DFT results

Calculations on a (110) slab of PtNb4Ta5 (P4/mmm) (9.3 Å slab) with HSE yield a work function of 4.7 eV.
Calculations on Al2Co2Si (P-3m1) with HSE yield a density of states within about 0.4 eV of the Fermi level of 0.431 states/eV per atom.